Simulation summary

formula & space group & system & functional & result \\
\hline
tetragonal SrRhNiGa$_{2}$ & #119 & - & PET-OMat-S (machine-learned potential) & lowest optical phonon frequency at Γ (imaginary shown as negative) 104.3 cm⁻¹ \\
monoclinic ScMo$_{5}$ & #12 & P = 6 GPa & DFT (r2SCAN) & lowest optical phonon frequency at Γ (imaginary shown as negative) 151.7 cm⁻¹ \\
Ag₂CuTaTe₄ & P-42m & - & r2SCAN+D3(BJ)-ATM & lowest optical phonon frequency at Γ (imaginary shown as negative) 38.73 cm⁻¹; average electronic part of the relative permittivity 7.304; polarization-averaged long-wavelength refractive index 2.703 \\
BaMgTe2 & R3m & - & PET-MAD-S 1.6 (machine-learned potential) & lowest optical phonon frequency at Γ (imaginary shown as negative) 76.91 cm⁻¹; κ$_{l}$,avg (300 K) 1.978 W/(m K); lattice thermal conductivity perpendicular to the c axis at 300 K 1.755 W/(m K); lattice thermal conductivity parallel to c (300 K) 2.425 W/(m K); mean κ$_{lat}$ of the monoisotopic crystal at T = 300 K 1.997 W/(m K) \\
rhombohedral Ge$_{7}$Si$_{3}$ & #160 & under biaxial strain of +2.4% in the (11-20) plane & DFT-PBEsol & lowest optical phonon frequency at Γ (imaginary shown as negative) 50.51 cm⁻¹ \\
orthorhombic La$_{2}$S$_{2}$Se & #71 & - & DFT (r2SCAN) & lowest optical phonon frequency at Γ (imaginary shown as negative) 56.05 cm⁻¹ \\
Hf2S & P63/mmc & +1.5% biaxial strain in the (0001) plane, other dimensions held & DFT (r2SCAN) & lowest optical phonon frequency at Γ (imaginary shown as negative) 76.99 cm⁻¹ \\
tetragonal Nb$_{2}$Co & #140 & under biaxial strain of -3% in the (110) plane & DFT (r2SCAN) & lowest optical phonon frequency at Γ (imaginary shown as negative) 124.0 cm⁻¹ \\
tetragonal ZrRuIrSi$_{2}$ & #119 & - & SevenNet-0 (machine-learned potential) & lowest optical phonon frequency at Γ (imaginary shown as negative) 69.28 cm⁻¹ \\
CuAgHgSiSeTe3 & P1 & on the lattice of NaAgHgSiSeTe3 & DFT-PBEsol & lowest optical phonon frequency at Γ (imaginary shown as negative) 28.28 cm⁻¹ \\
monoclinic SrCaI$_{4}$ & #10 & (100)-plane biaxial strain: +2%, cell clamped out of plane & rev-vdW-DF2 & lowest optical phonon frequency at Γ (imaginary shown as negative) 33.42 cm⁻¹ \\
tetragonal BaZr$_{2}$As$_{2}$ & #139 & - & hybrid DFT (HSE06) & lowest optical phonon frequency at Γ (imaginary shown as negative) 64.36 cm⁻¹ \\
tetragonal TaRu$_{3}$Ge$_{2}$ & #123 & ε_[001] = +1.6%, uniaxial & hybrid DFT (HSE06) & lowest optical phonon frequency at Γ (imaginary shown as negative) 51.00 cm⁻¹ \\
trigonal Ta$_{2}$VC$_{3}$ & #164 & - & DFT-PBEsol & lowest optical phonon frequency at Γ (imaginary shown as negative) 104.8 cm⁻¹ \\
cubic RbPN$_{2}$ & #227 & - & hybrid DFT (HSE06) & lowest optical phonon frequency at Γ (imaginary shown as negative) -56.30 cm⁻¹ \\
rhombohedral BaRh$_{2}$As & #166 & - & DFT (r2SCAN) & lowest optical phonon frequency at Γ (imaginary shown as negative) 54.01 cm⁻¹; phonon resistivity ρ$_{ph}$ perpendicular to c at T = 300 K 28.00 micro-ohm cm; phonon resistivity ρ$_{ph}$ parallel to c at T = 300 K 129.5 micro-ohm cm; e-ph coupling constant 0.407; conduction-electron mean free path at 300 K 5.617 nm \\
trigonal NaCu$_{3}$O$_{2}$ & #164 & - & DFT-PBEsol & lowest optical phonon frequency at Γ (imaginary shown as negative) -40.33 cm⁻¹ \\
C40 titanium disilicide & #180 & - & DFT (LDA) & lowest optical phonon frequency at Γ (imaginary shown as negative) 147.5 cm⁻¹ \\
purple plague (AuAl$_{2}$) & #225 & under biaxial strain of +2.4% in the (001) plane & DFT (r2SCAN) & lowest optical phonon frequency at Γ (imaginary shown as negative) 216.1 cm⁻¹ \\
tetragonal In$_{3}$Ga$_{2}$Al$_{2}$As$_{7}$ & #119 & - & DFT (r2SCAN) & lowest optical phonon frequency at Γ (imaginary shown as negative) 40.84 cm⁻¹ \\
tetragonal SrMgHgN$_{2}$ & #107 & - & DFT-PBEsol & lowest optical phonon frequency at Γ (imaginary shown as negative) -167.9 cm⁻¹ \\
cubic Ra$_{2}$YPO$_{6}$ & #225 & - & DFT (r2SCAN) & lowest optical phonon frequency at Γ (imaginary shown as negative) 112.6 cm⁻¹; average electronic part of the relative permittivity 4.224; polarization-averaged long-wavelength refractive index 2.055; optical birefringence (extraordinary minus ordinary) 0.000 \\
tetragonal Hf$_{2}$RhCu$_{3}$ & #99 & - & DFT-PBEsol & lowest optical phonon frequency at Γ (imaginary shown as negative) 76.90 cm⁻¹ \\
trigonal BaSbBiO$_{6}$ & #149 & - & DFT (r2SCAN) & lowest optical phonon frequency at Γ (imaginary shown as negative) 88.61 cm⁻¹; average electronic part of the relative permittivity 3.632; polarization-averaged long-wavelength refractive index 1.906; optical birefringence (extraordinary minus ordinary) -0.229 \\
trigonal Cd$_{4}$S$_{3}$Se & #156 & - & DFT (r2SCAN) & lowest optical phonon frequency at Γ (imaginary shown as negative) 29.56 cm⁻¹; κ$_{l}$,avg (300 K) 7.777 W/(m K); lattice thermal conductivity perpendicular to the c axis at 300 K 8.323 W/(m K); lattice thermal conductivity parallel to c (300 K) 6.686 W/(m K); mean κ$_{lat}$ of the monoisotopic crystal at T = 300 K 8.028 W/(m K) \\
cubic BaAsO$_{3}$ & #225 & - & SevenNet-l3i5 (machine-learned potential) & lowest optical phonon frequency at Γ (imaginary shown as negative) -223.0 cm⁻¹ \\
orthorhombic Rh$_{2}$Ni$_{2}$Mg$_{3}$In & #69 & - & DFT (r2SCAN) & lowest optical phonon frequency at Γ (imaginary shown as negative) 75.92 cm⁻¹ \\
half-Heusler CuMgBi & F-43m & at 3 GPa & PET-OMAD-S (machine-learned potential) & lowest optical phonon frequency at Γ (imaginary shown as negative) 153.6 cm⁻¹ \\
tetragonal tetrachlorosilane (SiCl$_{4}$) & #121 & - & rVV10 & lowest optical phonon frequency at Γ (imaginary shown as negative) 65.78 cm⁻¹ \\
monoclinic HfTi$_{2}$GeO$_{8}$ & #12 & - & DFT-PBEsol & lowest optical phonon frequency at Γ (imaginary shown as negative) -135.0 cm⁻¹ \\
Li2ScBS4 & I-4 & - & DFT (r2SCAN) & lowest optical phonon frequency at Γ (imaginary shown as negative) 114.9 cm⁻¹; average electronic part of the relative permittivity 4.755; polarization-averaged long-wavelength refractive index 2.181; optical birefringence (extraordinary minus ordinary) 0.058 \\
Ni5Al & Cmmm & -4.5% uniaxial strain along [001], other dimensions held & DFT (r2SCAN) & lowest optical phonon frequency at Γ (imaginary shown as negative) 186.9 cm⁻¹ \\